r²SCAN predicts that Au on Si's site next to C on Si's site in diamond cubic Si (Fd-3m) (charge +1, Cs but nearly C3v symmetry, local vibrational mode: the highest of 2, mainly a stretch of Si-C) has a wave number within the harmonic approximation of 659 cm-1, an ω_harm (64-site cell, 1 k-point) of 686 cm-1, a harmonic wavenumber ν̃ with the defect's carbon-12 atom replaced by carbon-13 of 638 cm-1 and a harmonic wavenumber for ²⁸Si → ³⁰Si substitution at a site 1.93 Å from the C atom of the defect of 655 cm-1.
rev-vdW-DF2 predicts that the band of the O-H stretch of hydrogen-bonded OH bonded to Si (the 2nd highest in wavenumber of 3 such; one mode per cell) at the reacting site before the step O-H* + O-SiMe2(NMe2)* → (O)2SiMe2* + HNMe2 (earlier: SiMe2(NMe2)2 binds at O-H and loses NMe2 as HNMe2) on a-SiO2 surface at a coverage of 4.1 OH/nm² (lateral cell size 1.5 nm²) (remark: such values missed their lab check in r2SCAN+rVV10; one small patch, and a learned potential made the glass) has a wave number (harmonic) of 3303 cm-1.